First-principles data

[LDA] CrB-type CaSi (remark: doubtful): mean Fermi velocity = 3.395 10⁵ m/s
[LDA] Cu2In (P-3m1), constrained to the AgCu2 lattice (remark: doubtful): mean Fermi velocity = 9.343 10⁵ m/s
[r²SCAN] CoNiSiSn (P4mm): mean Fermi velocity = 3.545 10⁵ m/s
[PBEsol] L12 Cu3Pd (Pm-3m) (remark: doubtful): mean Fermi velocity = 6.923 10⁵ m/s
[PBE] Eu2PtAu (Fm-3m): mean Fermi velocity = 2.513 10⁵ m/s, largest spin moment on one atom = 6.704 μB
[r²SCAN] AgCoZn2 (P4/mmm): mean Fermi velocity = 5.238 10⁵ m/s
[LDA] AuCu3-type Bi3La (remark: doubtful): mean Fermi velocity = 7.732 10⁵ m/s
[PBE] Bi3Ge (Cm), constrained to the Bi3Sb lattice (remark: doubtful): mean Fermi velocity = 6.439 10⁵ m/s
[PBEsol] AuGaBi2 (P3m1) (remark: doubtful): mean Fermi velocity = 6.239 10⁵ m/s
[r²SCAN] NbP (P63/mmc) (remark: doubtful): mean Fermi velocity = 3.029 10⁵ m/s
[PBE] AgLi3 (I4/mmm) (remark: doubtful): mean Fermi velocity = 7.697 10⁵ m/s
[LDA+SOC] NiSe (P42/mmc), +1.5% uniaxial strain parallel to [001]: mean Fermi velocity = 1.898 10⁵ m/s
[LDA (VWN)] B2 CuZn (remark: doubtful): mean Fermi velocity = 13.60 10⁵ m/s
[PBE] MnS (P63/mmc), at 2 GPa (remark: doubtful): mean Fermi velocity = 3.510 10⁵ m/s
[PBE] Al2CoIr (P4/mmm) (remark: doubtful): mean Fermi velocity = 4.029 10⁵ m/s
[WC+SOC] AlSn (P3m1) (remark: doubtful): mean Fermi velocity = 9.308 10⁵ m/s